Simulation summary

formula & case & method & remark & electron energy at the peak of the ionization cross section [eV] \\
\hline
gaseous GeHF2 & name: difluorogermyl radical & binary-encounter-Bethe (BEB) theory on Hartree-Fock orbitals with an ωB97M-V threshold & not checked against measurements & 97 \\
gaseous acnac & name: the neutral radical of the 4-methylamino-3-penten-2-onato ligand & binary-encounter-Bethe (BEB) theory on Hartree-Fock orbitals with an ωB97M-V threshold & not checked against measurements & 82 \\